compound & symmetry & method & result \\
\hline
hexagonal Y3AsTe3 & P63/m & r2SCAN+rVV10 & conduction-band density-of-states effective mass 2.1 mₑ; effective DOS N_c (T = 300 K) 7.4e+19 cm⁻³; splitting between the lowest and second-lowest conduction bands 0.00 eV; effective mass (holes) 0.20 mₑ; density of states effective mass of holes 0.27 mₑ; valence band effective density of states N_v at room temperature 3.5e+18 cm⁻³ \\
cubic ZnRu2Mo & Fm-3m & r2SCAN & 450 nm reflectance 69 %; 550 nm reflectance 66 %; 633 nm reflectance 63 %; 650 nm reflectance 63 % \\
K3LaCl6 & P21/c & r2SCAN+rVV10 & conduction-band density-of-states effective mass 39 mₑ; effective DOS N_c (T = 300 K) 6.1e+21 cm⁻³; splitting between the lowest and second-lowest conduction bands 0.00 eV; effective mass (holes) 17 mₑ; density of states effective mass of holes 19 mₑ; valence band effective density of states N_v at room temperature 2.1e+21 cm⁻³ \\
orthorhombic BaH2P2O6·2H2O & C2221 & r2SCAN shifted to the HSE06 gap & index of refraction for a-polarized light (589 nm) 1.61; refractive index at 589 nm for light polarized along b 1.63; c-axis refractive index at 589 nm 1.65 \\
orthorhombic Ga3Au5Ca2 & Cmc21 & r2SCAN & nearest-neighbour bond length d(Au–Ga) 2.55 Å; nearest-neighbour bond length d(Ca–Au) 2.94 Å \\
rhombohedral ZnCuCo2Sc4 & R-3m & r2SCAN & DOS(E_F) 0.62 per eV per atom \\
monoclinic YBaBS4 & P21/m & r2SCAN & main component V_zz of the EFG tensor at Ba 7.29 ×10²¹ V/m²; asymmetry parameter η of the Ba EFG tensor 0.16; magnitude of e²qQ/h at the Ba site 41.6 MHz; position of the highest-frequency peak in the barium NQR spectrum 20.9 MHz; main component V_zz of the EFG tensor at Y -5.93 ×10²¹ V/m²; asymmetry parameter η of the Y EFG tensor 1 \\
hexagonal Mo3ThCdO12 & P63/m & r2SCAN & main component V_zz of the EFG tensor at Cd -5.91 ×10²¹ V/m²; asymmetry parameter η of the Cd EFG tensor 0.00; main component V_zz of the EFG tensor at Th -7.04 ×10²¹ V/m²; asymmetry parameter η of the Th EFG tensor 0.00; magnitude of e²qQ/h at the Th site 529 MHz; position of the highest-frequency peak in the thorium NQR spectrum 159 MHz \\